Calculated properties

rev-vdW-DF2 gives F atom transfer from adsorbed SiHF3 to the Si-terminated (112) surface of tetragonal MoSi2, leaving SiHF2* (remark: this method missed its lab check) an activation barrier from the adsorbed reactant of 0.80 eV and an energy of the transition state relative to the gas-phase reactant of 0.56 eV.
RPBE ΔSCF on r2SCAN+rVV10 geometries gives a surface Cu atom (bonded to 7 Cu; level with the surface's top heavy atom; one of 12 alike) of pristine copper (110) substrate a core-level Cu 2p3/2 binding energy (from the Fermi level, calibrated to one measured line) of 932.39 eV and a core-level Cu 2p3/2 binding-energy shift (relative to the substrate's own line) of -0.43 eV.
r2SCAN meta-GGA predicts that o-RuScSi (remark: not checked against measurements) has a ballistic conductance per area (across the (111) plane) of 0.608 ×10¹⁵ S/m² and a ballistic conductance per area (mean over all planes) of 0.552 ×10¹⁵ S/m².
r2SCAN+rVV10 predicts that the reaction Mo(CO)6 → Mo(CO)5* + CO at a full inhibitor layer of iodoethane (bound by EtI + H* → C2H5* + HI; 4.5 per nm²), less one molecule per cell, on a-Al2O3 with an OH site density of 7.2 sites/nm² (1.11 nm² supercell) (remark: an unconfirmed saddle; one patch of a glass that a learned potential made; the slab has a lower form) has a Bader charge of the reacting O atom at the transition state of -1.43 e, a Bader charge of the reacting Mo atom at the transition state of 1.44 e and a Bader charge of the reacting C atom at the transition state of 1.14 e.
r2SCAN ΔSCF on r2SCAN+rVV10 geometries predicts that a C atom (bonded to 3 H and C; one of 3 alike) of intact adsorbed tBuCOOH on hydroxylated monoclinic HfO2(-111), with 2.3 terminal OH and 2.3 bridging OH per nm² (coverage 0.76 per nm²) (remark: its lab check passed, but had no case like this; at best metastable, as a reacted form is lower) has a core-level C 1s binding energy (from the vacuum level of the adsorbate-free surface, calibrated to one measured line) of 289.93 eV.
LAK on r2SCAN geometries predicts that an O atom (bonded to 3 Ga; 2.23 Å from the defect) at an O vacancy (charge +2; the missing O was bonded to 3 Ga; nearest metals Ga at 2.2 Å, Ga at 2.3 Å, Ga at 2.7 Å, Ga at 3.3 Å and Ga at 3.8 Å) in amorphous Ga2O3 (remark: such values missed their lab check; a learned potential made the glass) has a quadrupole coupling C_Q of ¹⁷O of 6.62 MHz.
RPBE on rescaled rev-vdW-DF2 geometries predicts that substitutional F at the Si site 5.0 Å below the Ni/Si-terminated NiSi(010) surface (b < a < c setting) (remark: the same calculation in rev-vdW-DF2 missed its lab check on pure metals) has a substitution energy (F taken from gaseous HF minus ½ H2, Si returned to solid Si) of 2.96 eV.
HSE06-D3(BJ)//r2SCAN+rVV10 gives the etch step (*N)2(*NH)SiF + HF(g) + H2O(g) → (*N)2SiF2···*NH2 + H2O(g) (HF adding across the Si-N back bond (to *NH), with H2O as the proton's relay; biaxially strained by +4%) on β-Si3N4(0001) (NH2: 6.0 nm⁻², NH: 6.0 nm⁻²) (1.62 nm² surface cell) (remark: the saddle covers only part of the step) a calculated gap of the thin slab with its surface states (at the transition state) of 4.92 eV.